Task: estimate the r2SCAN meta-GGA result for substitutional P on the Si site at the Σ3 (111)[1-10] symmetric tilt grain boundary in NiSi2 (fluorite structure) (substitutional at the most open Si site, one solute per 0.88 nm²) (remark: not checked against measurements).
Answer: segregation energy from substitutional solution in the NiSi2 bulk (negative when the solute is bound) -0.95 eV

Task: estimate the DFT (PBEsol) result for substitutional P at a Si site of the coincidence interface joining Si-terminated NiSi2(111) to N-terminated TiN(111) (one impurity atom per 0.88 nm², near-coincidence match of 7:12 surface cells, in-plane rotation 10.9°, misfit accommodated by straining TiN -2.8% and -2.8%) (remark: not checked against measurements; an idealized interface, with no sites tried inside the TiN).
Answer: impurity segregation energy at the most favourable site with respect to a substitutional lattice site in bulk NiSi2 (negative = exothermic) -0.71 eV